First-principles data

1. [Ce(C6H5O7)(OH)(H2O)4]⁰(aq), square antiprismatic, singlet, ligand bound by 1 alcohol O and 2 carboxyl O, protonated at carboxyl O; ligand, in any protonation state: citrate: ωB97M-V/SMD//B3LYP-D4 with no outer waters net atomic charge of cerium from intrinsic atomic orbitals 1.33 e, IAO-based charge of coordinated citrate -1.74 e, average intrinsic atomic orbital (IAO) charge per coordinated water molecule 0.18 e, hydroxo ligand charge q(OH) from IAO population analysis -0.29 e, q_IAO(most positive H) 0.431 e